DFT results

Ni3PdRu4Bi8 [P-3m1]
functional: SOGGA
calculated band gap: 0.00 eV

C6H6N2O4S [Cc]
functional: LMBJ
calculated band gap: 3.42 eV

NiGeO2 [P1], at 2 GPa
functional: SOGGA11-X
remark: doubtful
calculated band gap: 2.53 eV

Pd4Ag3Sn2 [C2/m], on the lattice of Pd4Cu3Sn2
functional: HISS
calculated band gap: 0.00 eV